DFT results

| Crystal | Symmetry | Case | Method | Substitution energy [eV] |
|---|---|---|---|---|
| Pd$_7$SnP$_2$Te$_2$ | I4/mmm | As-for-Te substitution (AsTe), sublattice concentration 1/4 | r2SCAN meta-GGA | 0.62 |